We ran ωB97X-D3(BJ) on the gas-phase adduct of WO(OH)Cl3 with H2O preceding protonolysis to WO(OH)2Cl2 and HCl (spin singlet) and found that its scissile W–Cl bond distance is 2.32 Å, its W-Cl Mayer bond order (bond broken by the reaction) is 1.01, its scissile H–O bond distance is 0.97 Å, its H-O Mayer bond order (bond broken by the reaction) is 0.95, its W-O bond distance (bond that forms during the reaction) is 2.45 Å and its Mayer bond order (MBO) of the W–O bond created during the reaction is 0.26.